At the r²SCAN+U level, Ca2Cl8PuRb (No. 10) shows a Cl 3p-band center vs. VBM (occupied states) of -2.54 eV.
According to r²SCAN+rVV10, Sr3GeAs4 (Pnma) has an As 4p-band center vs. VBM (occupied states) of -2.06 eV.
According to r²SCAN+rVV10, Pb7TeBr12 (R-3) has a Te 5p-band center vs. VBM (occupied states) of -1.23 eV, a number of electrons in occupied 4p states per Br atom of 5.4 and a Br 4p-band center vs. VBM (occupied states) of -1.96 eV.
According to r²SCAN+rVV10, GeTe6V (No. 12) has a Te 5s-band center vs. VBM (occupied states) of -11.38 eV, a number of electrons in occupied 5p states per Te atom of 4.1 and a Te 5p-band center vs. VBM (occupied states) of -3.09 eV.
At the r²SCAN+U level, Br6Cs2NpRb (No. 14) shows a Np 5f-band center vs. VBM (occupied states) of -0.31 eV, a number of electrons in occupied 4p states per Br atom of 5.6 and a Br 4p-band center vs. VBM (occupied states) of -2.29 eV.
According to r²SCAN+rVV10, BaLaAuS3 (Pnma) has an Au 5d-band center vs. VBM (occupied states) of -3.53 eV, a number of electrons in occupied 3p states per S atom of 4.9 and a S 3p-band center vs. VBM (occupied states) of -2.26 eV.
According to r²SCAN+rVV10, Hg3S4Tl2 (No. 15) has a S 3p-band center vs. VBM (occupied states) of -2.13 eV.
At the r²SCAN+rVV10 level, AsRb3S3 (No. 198) shows a S 3p-band center vs. VBM (occupied states) of -1.40 eV.
According to r²SCAN+rVV10, KNpSe3Zn (No. 63) has a Np 5f-band center vs. VBM (occupied states) of -0.83 eV, a number of electrons in occupied 4p states per Se atom of 4.8 and a Se 4p-band center vs. VBM (occupied states) of -3.27 eV.
According to r²SCAN+rVV10, CeGaRbS4 (No. 11) has a Ga 4s-band center vs. VBM (occupied states) of -7.93 eV, a number of electrons in occupied 4p states per Ga atom of 1.7, a number of electrons in occupied 3p states per S atom of 4.6 and a S 3p-band center vs. VBM (occupied states) of -2.06 eV.
At the DFT-r2SCAN level, InNa2S4Ti (No. 10) shows a S 3p-band center vs. VBM (occupied states) of -3.36 eV.
According to DFT-r2SCAN, BaBeS4U (No. 11) has a S 3p-band center vs. VBM (occupied states) of -2.69 eV.
According to r²SCAN+rVV10, GeK3Se3 (No. 12) has a Se 4p-band center vs. VBM (occupied states) of -1.36 eV.
According to r²SCAN+rVV10, Cl3Gd2H2I (No. 156) has an I 5p-band center vs. VBM (occupied states) of -1.66 eV, a number of electrons in occupied 3p states per Cl atom of 5.4 and a Cl 3p-band center vs. VBM (occupied states) of -3.33 eV.
According to r²SCAN+rVV10, CeLi3Sc2Te6 (No. 12) has a Te 5s-band center vs. VBM (occupied states) of -11.00 eV, a number of electrons in occupied 5p states per Te atom of 4.8 and a Te 5p-band center vs. VBM (occupied states) of -2.60 eV.
At the r²SCAN+rVV10 level, HgPaSnI6 (P-31c) shows a Sn 5s-band center vs. VBM (occupied states) of -6.07 eV, a number of electrons in occupied 5p states per Sn atom of 1.7, a number of electrons in occupied 5p states per I atom of 5.2 and an I 5p-band center vs. VBM (occupied states) of -2.77 eV.